Calculated properties

At the r2SCAN-D4/SMD//B3LYP-D4 with no outer waters level, the formation of [TiO(C2H3NO2)(OH)2]²⁻ and 2 H2O from [TiO(OH)4]²⁻ and C2H5NO2 in aqueous solution (ligand, in any protonation state: acetohydroxamate) (remark: not checked against measurements, and ωB97M-V/SMD's mean absolute error on binding constants is 9.3 log units) shows a log10 of the equilibrium constant at 25 °C of 9.4.

At the PBE0-D3(BJ)/SMD//B3LYP-D4 with no outer waters level, [TiO(H2O)5]²⁺ + C7H6O3 = [Ti(C7H5O3)(OH)(H2O)3]²⁺ + 2 H2O (aqueous) (ligand, in any protonation state: salicylate) (remark: not checked against measurements, and ωB97M-V/SMD's mean absolute error on binding constants is 9.3 log units) shows a log10 of the equilibrium constant at 25 °C of 0.9.

At the ωB97M-V/SMD//B3LYP-D4 with 12 explicit outer waters level, the reaction [TaO(C2H4NO2)(OH)3]⁻ + C2H5NO2 ⇌ [TaO(C2H4NO2)2(OH)2]⁻ + H2O in aqueous solution (ligand, in any protonation state: glycinate) (remark: not checked against measurements, and ωB97M-V/SMD's mean absolute error on binding constants is 2.5 log units) shows a log10 of the equilibrium constant at 25 °C of 1.8 and a standard Gibbs energy of reaction at 25 °C of -10.1 kJ/mol.

At the LC-ωPBE-D3(BJ)/SMD//B3LYP-D4 with no outer waters level, the complexation equilibrium VO2(H3PO4)(H2O)3⁺ + H3PO4 = VO(H2PO4)(H3PO4)(OH)(H2O)2⁺ + H2O in aqueous medium (ligand, in any protonation state: phosphate) (remark: not checked against measurements, and ωB97M-V/SMD's mean absolute error on binding constants is 9.3 log units) shows a log10 of the equilibrium constant at 25 °C of 4.9.

According to ωB97M-V/C-PCM//B3LYP-D4 with no outer waters, the aqueous equilibrium [TiO(OH)4]²⁻ + C2H6O2 ⇌ [TiO(C2H4O2)(OH)2]²⁻ + 2 H2O (ligand, in any protonation state: ethylene glycol) (remark: not checked against measurements, and ωB97M-V/SMD's mean absolute error on binding constants is 9.3 log units) has a log10 of the equilibrium constant at 25 °C of 2.8.

At the ωB97M-V/SMD//B3LYP-D4 with no outer waters level, the association of [WO3(H3SiO4)]⁻ with H4SiO4 in aqueous solution, yielding [WO2(H3SiO4)2(OH)]⁻ (ligand, in any protonation state: silicate) (remark: not checked against measurements, and ωB97M-V/SMD's mean absolute error on binding constants is 9.3 log units) shows a log10 of the equilibrium constant at 25 °C of -0.2 and a standard Gibbs energy of reaction at 25 °C of 1.3 kJ/mol.

At the r2SCAN-D4/SMD//B3LYP-D4 with 12 explicit outer waters level, the ligand exchange [Zr(OH)4(H2O)2] + C6H9NO6 → [Zr(C6H6NO6)(OH)(H2O)3] + 2 H2O in water (ligand, in any protonation state: nitrilotriacetate) (remark: not checked against measurements, and ωB97M-V/SMD's mean absolute error on binding constants is 2.5 log units; a structure keeps a stray imaginary mode) shows a log10 of the equilibrium constant at 25 °C of 18.4.

According to PBE0-D3(BJ)/SMD//B3LYP-D4 with no outer waters, the aqueous equilibrium [Sb(OH)3] + H4SiO4 ⇌ [Sb(H3SiO4)(OH)2] + H2O (ligand, in any protonation state: silicate) (remark: not checked against measurements, and ωB97M-V/SMD's mean absolute error on binding constants is 9.3 log units) has a log10 of the equilibrium constant at 25 °C of 0.4.

According to LC-ωPBE-D3(BJ)/SMD//B3LYP-D4 with no outer waters, the formation of [Ge(C2H2O3)(OH)3]⁻ and 2 H2O from [Ge(OH)5]⁻ and C2H4O3 in water (ligand, in any protonation state: glycolate) (remark: not checked against measurements, and ωB97M-V/SMD's mean absolute error on binding constants is 9.3 log units) has a log10 of the equilibrium constant at 25 °C of 12.3.

At the PBE0-D3(BJ)/SMD//B3LYP-D4 with 12 explicit outer waters level, the aqueous equilibrium [Pt(OH)4(H2O)2] + NH3 ⇌ [Pt(NH3)(OH)4(H2O)] + H2O (remark: not checked against measurements, and ωB97M-V/SMD's mean absolute error on binding constants is 2.5 log units) shows a log10 of the equilibrium constant at 25 °C of 13.1.

At the DLPNO-CCSD(T)/CBS//B3LYP-D4 plus ωB97M-V/SMD solvation with no outer waters level, the aqueous equilibrium [Zr(OH)4(H2O)2] + C3H7NO3 ⇌ [Zr(C3H6NO3)(OH)3(H2O)] + 2 H2O (ligand, in any protonation state: L-serinate) (remark: not checked against measurements, and ωB97M-V/SMD's mean absolute error on binding constants is 9.3 log units) shows a log10 of the equilibrium constant at 25 °C of 7.0.

At the LC-ωPBE-D3(BJ)/SMD//B3LYP-D4 with no outer waters level, the aqueous equilibrium [Hf(OH)2(H2O)6]²⁺ + C6H6O2 ⇌ [Hf(C6H4O2)(H2O)6]²⁺ + 2 H2O (ligand, in any protonation state: catecholate) (remark: not checked against measurements, and ωB97M-V/SMD's mean absolute error on binding constants is 9.3 log units) shows a log10 of the equilibrium constant at 25 °C of 5.5.

According to r2SCAN-D4/SMD//B3LYP-D4 with no outer waters, [Hf(OH)2(H2O)6]²⁺ + C7H6O3 = [Hf(C7H4O3)(H2O)6]²⁺ + 2 H2O (aqueous) (ligand, in any protonation state: salicylate) (remark: not checked against measurements, and ωB97M-V/SMD's mean absolute error on binding constants is 9.3 log units) has a log10 of the equilibrium constant at 25 °C of 3.9.

According to r2SCAN-D4/SMD//B3LYP-D4 with no outer waters, the aqueous equilibrium [Ti(C5H7O2)(OH)(H2O)3]²⁺ + C5H8O2 ⇌ [Ti(C5H7O2)2(H2O)2]²⁺ + 2 H2O (ligand, in any protonation state: acetylacetonate) (remark: not checked against measurements, and ωB97M-V/SMD's mean absolute error on binding constants is 9.3 log units) has a log10 of the equilibrium constant at 25 °C of 4.5.

According to PBE0-D3(BJ)/SMD//B3LYP-D4 with 12 explicit outer waters, the aqueous equilibrium [As(HPO4)(OH)4]⁻ + H3PO4 ⇌ [As(H2PO4)2(OH)4]⁻ (ligand, in any protonation state: phosphate) (remark: not checked against measurements, and ωB97M-V/SMD's mean absolute error on binding constants is 2.5 log units) has a log10 of the equilibrium constant at 25 °C of -5.5.

At the DLPNO-CCSD(T)/CBS//B3LYP-D4 plus ωB97M-V/SMD solvation with no outer waters level, the aqueous equilibrium [VO(C2H5NO2)(OH)2(H2O)2]⁺ + C2H5NO2 ⇌ [VO2(C2H5NO2)2(H2O)]⁺ + 2 H2O (ligand, in any protonation state: glycinate) (remark: not checked against measurements, and ωB97M-V/SMD's mean absolute error on binding constants is 9.3 log units) shows a log10 of the equilibrium constant at 25 °C of 9.9.

At the DLPNO-CCSD(T)/CBS//B3LYP-D4 plus ωB97M-V/SMD solvation with no outer waters level, the aqueous-phase association [B(C2H4NO2)(OH)2] + C2H5NO2 ⇌ [B(C2H4NO2)(C2H5NO2)(OH)2] (ligand, in any protonation state: glycinate) (remark: not checked against measurements, and ωB97M-V/SMD's mean absolute error on binding constants is 9.3 log units) shows a log10 of the equilibrium constant at 25 °C of -5.3.

According to r2SCAN-D4/SMD//B3LYP-D4 with 12 explicit outer waters, the reaction [Te(HPO4)(OH)5]⁻ + H3PO4 ⇌ [TeO(H2PO4)2(OH)3]⁻ + H2O in aqueous solution (ligand, in any protonation state: phosphate) (remark: not checked against measurements, and ωB97M-V/SMD's mean absolute error on binding constants is 2.5 log units; a species may have a lower form) has a log10 of the equilibrium constant at 25 °C of -1.2.

According to ωB97M-V/SMD//B3LYP-D4 with 12 explicit outer waters, the substitution step from [ReO3(OH)(H2O)] + C2H5NO2 to [ReO3(C2H4NO2)(H2O)] + H2O in water (ligand, in any protonation state: glycinate) (remark: not checked against measurements, and ωB97M-V/SMD's mean absolute error on binding constants is 2.5 log units; a species may have a lower form) has a log10 of the equilibrium constant at 25 °C of 2.9 and a standard Gibbs energy of reaction at 25 °C of -16.5 kJ/mol.